formula, space group, system, theory, remark, result
RbKNaAs, "F-43m, No. 216", at the lattice parameters of RbKNaSb, SCAN+rVV10, -, calculated electronic band gap 0.63 eV
CuF3, "R-3c, No. 167", -, PET-OMAD-S+D3(BJ) (machine-learned potential), without LO-TO splitting, top zone-centre optical mode 565 1/cm
Mg2ZrTaN4, "P2/m, No. 10", -, SevenNet-0 (machine-learned potential), -, lowest zone-centre optic mode frequency (negative when imaginary) 95.35 1/cm
SbAl3BAs5, "R3m, No. 160", -, PBEsol, -, formation energy from the elements -0.01 eV/atom
In4P3Sb, "Pmm2, No. 25", at the lattice parameters of In4As3Sb, r2SCAN, -, lowest zone-centre optic mode frequency (negative when imaginary) 50.88 1/cm
BaCaSbF, "P4/nmm, No. 129", -, BEEF-vdW, -, lowest zone-centre optic mode frequency (negative when imaginary) 38.13 1/cm
MgHg4Se4Te, "I-4m2, No. 119", -, r2SCAN, -, calculated electronic band gap 0.00 eV
Ru2CuAl, "Pmmm, No. 47", -, TM, -, average DOS within approximately ±0.2 eV of the Fermi level 1.354 states/eV per atom; mean carrier speed at the Fermi energy 3.251 10⁵ m/s
AuCuIn2Te4, "I-4, No. 82", -, HSE06, -, average volume per atom 31.9 Å^3/atom
ScPdAg, I4mm, on the lattice of ScAuAg, BEEF-vdW, -, average DOS within approximately ±0.2 eV of the Fermi level 0.632 states/eV per atom; mean carrier speed at the Fermi energy 4.016 10⁵ m/s
CaZn2GaAl, Imm2, on the lattice of LaZn2GaAl, PBEsol, -, electron-phonon coupling constant λ 0.376; electronic MFP λ_e (T = 300 K) 11.27 nm
NaNbF6, "Fm-3m, No. 225", -, PBEsol, -, formation energy from the elements -3.15 eV/atom